Task: estimate the LAK on r²SCAN geometries result for Cd-doped 4H-SiC (P6₃mc, 1.3×10²¹ cm⁻³, 2.78% of C sites substituted) (periodic array of neutral dopants, site beside 4 Si (hexagonal), at the undoped r2SCAN lattice, site symmetry 3m, no spin-orbit coupling) (remark: not checked against measurements; another form is close in energy, and other methods may prefer it).
Answer: Cd share of the CB edge 8.5 % and CBM exchange splitting ΔEex (minority − majority) 0.011 eV